formula & symmetry & case & theory & result \\
\hline
CoCu$_{3}$Al$_{5}$ & P2/m & - & SevenNet-0 (machine-learned potential) & cell volume per atom 15.5 Å³/atom \\
Sc$_{5}$Ni$_{4}$Si$_{2}$P$_{4}$ & Immm & - & GGA-PBE & E$_{form}$ -0.98 eV/atom \\
Sr$_{2}$TiGeO$_{6}$ & Fm$\bar{3}$m & lattice parameters set to Sr$_{2}$HfGeO$_{6}$ values & DFT-LDA & m$_{e}$* 0.46 m0 \\
Y2IrNi & Fm-3m & - & PET-OMat-S (machine-learned potential) & cell volume per atom 19.8 Å³/atom \\